First-principles data

Compound & Symmetry & Case & Method & Remark & Mean density of states in a window of roughly ±0.4 eV centred on E$_{F}$ [states/eV per atom] \\
\hline
nickel cobalt sulfide & I4$_{1}$/amd, tetragonal & neutral V$_{\mathrm{Co}}$ defect, 28-atom simulation cell & DFT (PBE) & - & 0.638 \\
CdSnS$_{3}$ & R32, rhombohedral & Bi$_{\mathrm{Sn}}$ defect, on 1 of 6 sublattice sites & DFT (PBE) & doubtful & 0.171 \\
Zr8CN7 & C2/m & B substituting for N (site 3 of 4), 14.3% B & optB88-vdW & - & 0.292 \\
Cs$_{3}$Y$_{3}$N$_{2}$ & P$\bar{6}$2m, hexagonal & neutral V$_{\mathrm{Cs}}$ defect, 24-atom simulation cell & DFT-LDA & - & 0.897 \\